DFT results

At the optB88-vdW//r2SCAN+rVV10 level, the reaction Hf(MeCp)2Me(OMe) → Hf(MeCp)2(OMe)* + Me* (Hf(MeCp)2Me(OMe) = methoxo(methyl)bis(methylcyclopentadienyl)hafnium) on amorphous HfO₂ bearing 6.7 fluorine atoms per square nanometer (1.19 nm² supercell) (remark: r2SCAN+rVV10 missed its lab check on barriers; a lower path may exist; crowded by its periodic images; one patch of a glass that a learned potential made; the slab has a lower form) shows a ΔE‡ (from the adsorbed state) of 1.00 eV and a saddle-point energy relative to the isolated reactants of -1.02 eV. At the r2SCAN+rVV10 level, the reaction Ru(EtCp)2 → C14H17Ru* + H* (by C-H scission; Ru(EtCp)2 = bis(ethylcyclopentadienyl)ruthenium) at a full inhibitor layer of benzoic acid (bound by PhCOOH → C7H5O2* + ½ H2; 1.9 per nm²), less one molecule per cell, on clean (0001) surface of ruthenium (1.57 nm² supercell) (remark: not checked against measurements; an unconfirmed saddle; the inhibitors move aside, over an unknown barrier) shows a saddle-point energy relative to the isolated reactants of -1.59 eV, a ΔE‡ (from the adsorbed state) of 0.94 eV and an inhibitor-induced shift in transition-state energy (inhibited minus uninhibited surface, each at its best site) of 0.70 eV. At the optB88-vdW//r2SCAN+rVV10 level, the reaction C8H10N* + H2 → PhNMe2 + H* at a full inhibitor layer of N,N-dimethylaniline (bound by PhNMe2 → C8H10N* + ½ H2; 2.2 per nm²) on clean TiN(100) (1.78 nm² supercell) (remark: r2SCAN+rVV10 missed its lab check on layers' densities and losses) shows a ΔE‡ (from the adsorbed state) of 0.78 eV, a saddle-point energy relative to the isolated reactants of 0.68 eV, a reaction energy from the separated reactants to the adsorbed products of -0.22 eV, a reaction energy from the separated reactants to the separated products of 1.41 eV and a ΔE_des (gaseous product) of 1.63 eV. At the transition-state theory on ωB97M-V//r2SCAN+rVV10 level, the reaction O-H* + CoCp(CO)2 → O-Co(CO)2* + CpH (CoCp(CO)2 = dicarbonyl(cyclopentadienyl)cobalt) at a full inhibitor layer of acetic acid (bound by AcOH + OH* → C2H3O2* + H2O; 3.4 per nm²) on amorphous SiO₂ surface bearing 4.1 OH groups per nm² (10 Pa gas pressure, 1.45 nm² cell) (remark: not checked against measurements; from a constrained structure, not a true saddle; one patch of a glass that a learned potential made; the slab has a lower form; with estimated vibrations) shows a log10 of the first-order rate constant for reaction of the adsorbed species, in s⁻¹, at 250 °C of -16.7. According to transition-state theory on optB88-vdW//r2SCAN+rVV10, the reaction Hf(NMe2)4 → C8H23HfN4* + H* (by C-H scission; Hf(NMe2)4 = tetrakis(dimethylamido)hafnium) at a full inhibitor layer of butanethiol (bound by BuSH → C4H9S* + ½ H2; 6.1 per nm²), less one molecule per cell, on clean (110) surface of tungsten (10 Pa gas pressure, 1.48 nm² cell) (remark: not checked against measurements; a higher saddle may lie on the way; a product has no bond to the surface, and might desorb; an unconfirmed saddle; the reference layer relaxed to a lower form; with estimated vibrations) has a log10 of the net rate per site in s⁻¹ at 150 °C, ignoring competing reactions of -29.5, a log10 of the net rate per site in s⁻¹ at 250 °C, ignoring competing reactions of -25.2 and a log10 of the net rate per site in s⁻¹ at 350 °C, ignoring competing reactions of -22.2.